Calculated properties

r2SCAN gives HfAu2 (I4/mmm) a density of states within about 0.2 eV of the Fermi energy of 0.487 states/eV per atom and a mean Fermi speed of 3.299 10⁵ m/s.

LDA gives Cr3Cu (Cmmm) a density of states within about 0.2 eV of the Fermi energy of 0.838 states/eV per atom and a mean Fermi speed of 3.691 10⁵ m/s.

PBEsol gives monoclinic Au$_{2}$AgCu$_{2}$Ga$_{2}$ (No. 12) a density of states within about 0.2 eV of the Fermi energy of 0.263 states/eV per atom.

rMS-RPBEl gives tetragonal Ca$_{3}$Ag$_{2}$Ga (No. 123) a density of states within about 0.2 eV of the Fermi energy of 0.615 states/eV per atom.

HISS predicts that tetragonal FeCo$_{2}$Ni (No. 119) ((001) in-plane biaxial strain of +1.6%) (remark: doubtful: the cells may be in different spin or electronic states, so their differences needn't come from the stated change) has a density of states within about 0.2 eV of the Fermi energy of 0.349 states/eV per atom, a spin polarization around the Fermi energy of -43.61 % and a maximum site-projected spin moment of 3.415 μ_B.

MVS predicts that tetragonal PtZn$_{8}$ (No. 139) ((001) in-plane biaxial strain of +2%) has a density of states within about 0.2 eV of the Fermi energy of 0.221 states/eV per atom.

LDA predicts that tetragonal NaGaSi (No. 129) (remark: doubtful) has a density of states within about 0.2 eV of the Fermi energy of 0.124 states/eV per atom.

PBEsol predicts that HfTaIr6 (Fm-3m) has a density of states within about 0.2 eV of the Fermi energy of 0.523 states/eV per atom.

HSE06 gives rhombohedral GeSbTe$_{3}$ (No. 160) ((0001) in-plane biaxial strain of +4.5%) a density of states within about 0.2 eV of the Fermi energy of 0.602 states/eV per atom.

PBEsol predicts that tetragonal VCr$_{2}$CoRh$_{4}$ (No. 139) (at 3 gigapascals) (remark: doubtful) has a density of states within about 0.2 eV of the Fermi energy of 1.117 states/eV per atom, a spin polarization around the Fermi energy of 26.88 % and a maximum site-projected spin moment of 1.349 μ_B.

r2SCAN gives W4Ni (I4/m) (-1% biaxial strain in the (001) plane) a density of states within about 0.2 eV of the Fermi energy of 0.756 states/eV per atom, an elastic strain energy of 3.237 meV per atom and an avg. in-plane stress (+ = tension) of -3.421 GPa.

PBEsol+SOC gives rock-salt indium monophosphide (+2.4% [110] uniaxial strain, lateral dimensions fixed) a density of states within about 0.2 eV of the Fermi energy of 0.560 states/eV per atom and a mean Fermi speed of 7.190 10⁵ m/s.

r²SCAN+rVV10 predicts that AgPtAu6 (I4/mmm) (+2.25% biaxial strain in the (110) plane) (remark: doubtful) has a density of states within about 0.2 eV of the Fermi energy of 0.289 states/eV per atom.

r2SCAN predicts that monoclinic Al$_{2}$Mo$_{5}$ (No. 12) has a density of states within about 0.2 eV of the Fermi energy of 0.675 states/eV per atom.

PBEsol predicts that tetragonal Sr$_{2}$CoO$_{2}$ClI (No. 107) has a density of states within about 0.2 eV of the Fermi energy of 0.449 states/eV per atom, a spin polarization around the Fermi energy of -79.79 % and a maximum site-projected spin moment of 1.941 μ_B.

WC predicts that A15 Mo3Pt (Pm-3n) has a density of states within about 0.2 eV of the Fermi energy of 0.932 states/eV per atom.

WC predicts that orthorhombic CoPt$_{2}$Ni$_{3}$ (No. 47) (at 4 gigapascals) has a density of states within about 0.2 eV of the Fermi energy of 1.288 states/eV per atom, a spin polarization around the Fermi energy of -62.80 % and a maximum site-projected spin moment of 1.918 μ_B.

r2SCAN predicts that rhombohedral ordered Sn$_{0.5}$Si$_{0.125}$Ge$_{0.375}$ (No. 160) (-1.5% uniaxial strain parallel to [0001]) has a density of states within about 0.2 eV of the Fermi energy of 0.084 states/eV per atom, an elastic strain energy of 2.205 meV per atom and a uniaxial stress (tension positive) of -1.555 GPa.

r²SCAN+rVV10 predicts that hexagonal RuAl$_{3}$ (No. 194) ((11$\bar{2}$0) in-plane biaxial strain of +2%, no out-of-plane cell relaxation) has a density of states within about 0.2 eV of the Fermi energy of 0.246 states/eV per atom.

PBEsol predicts that tetragonal Cd$_{2}$OSe (No. 129) has a density of states within about 0.2 eV of the Fermi energy of 0.191 states/eV per atom.

r2SCAN gives rhombohedral CuFe$_{3}$Ni$_{3}$ (No. 160) a density of states within about 0.2 eV of the Fermi energy of 0.876 states/eV per atom, a spin polarization around the Fermi energy of -68.38 % and a maximum site-projected spin moment of 2.846 μ_B.

HSE06 gives Ti2Rh (I4/mmm) (at 10 GPa) a density of states within about 0.2 eV of the Fermi energy of 0.299 states/eV per atom and a mean Fermi speed of 6.012 10⁵ m/s.

optPBE-vdW gives hexagonal Ti$_{2}$Se (No. 194) (same cell size and shape as Hf$_{2}$Se) a density of states within about 0.2 eV of the Fermi energy of 0.939 states/eV per atom.

r2SCAN gives rhombohedral Ru$_{2}$CoNi$_{2}$Al$_{3}$ (No. 160) (+2% uniaxial strain parallel to [1$\bar{1}$00]) a density of states within about 0.2 eV of the Fermi energy of 0.555 states/eV per atom, a spin polarization around the Fermi energy of -53.56 %, a maximum site-projected spin moment of 2.185 μ_B, an elastic strain energy of 3.701 meV per atom and a uniaxial stress (tension positive) of 4.739 GPa.

PBEsol predicts that rhombohedral InAl$_{3}$BSb$_{5}$ (No. 160) has a density of states within about 0.2 eV of the Fermi energy of 0.050 states/eV per atom.

LAK gives rhombohedral Hf (hafnium metal) (No. 166) a density of states within about 0.2 eV of the Fermi energy of 0.830 states/eV per atom and a mean Fermi speed of 4.144 10⁵ m/s.

LDA gives Rb2PdPtO4 (Amm2, orthorhombic) (+2.4% biaxial strain in the (100) plane, other dimensions held) a density of states within about 0.2 eV of the Fermi energy of 0.735 states/eV per atom, an elastic strain energy of 5.517 meV per atom and an avg. in-plane stress (+ = tension) of 1.774 GPa.

r2SCAN predicts that tetragonal TiNb$_{2}$Si$_{2}$ (No. 127) has a density of states within about 0.2 eV of the Fermi energy of 0.253 states/eV per atom.

HSE06 predicts that triclinic Cd$_{8}$GaSi (No. 1) (remark: doubtful) has a density of states within about 0.2 eV of the Fermi energy of 0.268 states/eV per atom.

r2SCAN gives orthorhombic CoNi$_{5}$ (No. 65) a density of states within about 0.2 eV of the Fermi energy of 1.061 states/eV per atom, a spin polarization around the Fermi energy of -73.05 % and a maximum site-projected spin moment of 1.935 μ_B.

PBEsol gives tetragonal NaAlSi (No. 129) ((001) in-plane biaxial strain of +1%) a density of states within about 0.2 eV of the Fermi energy of 0.142 states/eV per atom, an elastic strain energy of 1.063 meV per atom and an avg. in-plane stress (+ = tension) of 1.048 GPa.

LDA predicts that fluorite-type AuIn$_{2}$ has a density of states within about 0.2 eV of the Fermi energy of 0.346 states/eV per atom and a mean Fermi speed of 11.35 10⁵ m/s.